| crystal | symmetry | system | functional | result |
|---|---|---|---|---|
| Ga7P2Sb5 | Cm | neutral point defect Va_Ga (site 7 of 7), 42-atom cell, chemical potentials of the pure elements | DFT-PBEsol | E_f 2.52 eV |
| BaSrPt2Ga2(11-20) slab | P-3m1 | 6.5 Å thick | DFT-HSE06 | calculated band gap 0.00 eV |